Calculated properties

Calculations on elpasolite-type InAgCs₂F₆ (110) (12.7 Å thick layer) with DFT-PBEsol yield a mean NN distance of 2.304 Å, a slab thickness d between the centres of the outermost atoms of 12.12 Å and a smallest interatomic separation of 2.019 Å.
With DFT-PBE, we obtain for MgCa₃F₈ in Pm3̄m a density of 3.141 g/cm³, a mean NN distance of 2.283 Å, a lattice constant a of 5.392 Å, an average distance d_avg from Ca to the 8 nearest atoms of 2.362 Å and an average distance d_avg from Mg to the 8 nearest atoms of 2.256 Å.
With DFT-PBEsol, we obtain for ZnGeN₂ (101̄0) in R3̄m (5.1 Å thick layer) an E_surf of 1.40 J m-2.
With PBE+D3(BJ), we obtain for a two-dimensional crystal of ε-GaTe (1-layer slab) a cleavage energy of 0.31 J m-2.
With DFT-PBEsol, we obtain for WTe₂ in Pmn2₁ a mean density of states in a window of roughly ±0.4 eV centred on EF of 0.275 states/eV per atom.
Calculations on Zr substituting for Sc (site 1 of 2) in YSc2InN4 in I-4m2 (1 in 8) with DFT-PBE yield a lattice constant a of 4.682 Å, a c-axis length of 9.374 Å, a doped-site bond distance d_avg, averaged over the 6 nearest neighbours of 2.272 Å and a volumetric strain based on volume per atom of 0.530 %.
Calculations on a two-dimensional crystal of NbSe₂ in P6₃/mmc (1-layer slab) with PBE+D3(BJ) yield a WF of 4.91 eV.
With DFT-PBE, we obtain for a (100) slab of RhGe (t ≈ 9 Å, outermost Ge atoms replaced with As) a mean NN distance of 2.451 Å, a thickness between the outermost atoms of 7.707 Å and a distance from a substituted site to the nearest host atom in the film of 2.432 Å.
With revPBE, we obtain for a neutral native germanium interstitial in Hf₂Ge in I4/mcm (24-atom simulation cell) a mean density of states in a window of roughly ±0.4 eV centred on EF of 0.467 states/eV per atom.
In the lab, CaF2 (Fm-3m) shows a surface energy of 0.45 J/m² (298 K). With DFT-PBE, we obtain for CaF₂ (010) in Pmc2₁ (4.2 Å thick layer) an E_surf of 0.54 J m-2.
In experiments on the (110) surface of ZnTe (F-43m), the surface energy is 0.56 J/m² ((110) face, fracture energy, fracture experiments). Calculations on the (110) surface of ZnTe in F-43m (13.1 Å film) with bond-order (force field) yield an E_surf of 0.74 J m-2.
With MACE-MPA-0+D3(BJ) (machine-learned potential), we obtain for a two-dimensional crystal of Sb₂Te₃ in R3̄m (2 monolayers) a cleavage energy of 0.51 J m-2.